DFT results

Within DFT-r2SCAN, Pa3B2C4 in Immm is found to have a ΔEf of -0.64 eV/atom.